DFT results

## tetragonal ScMgCu$_4$Ga$_2$ (#123)
r2SCAN results
bulk elastic modulus: 111 GPa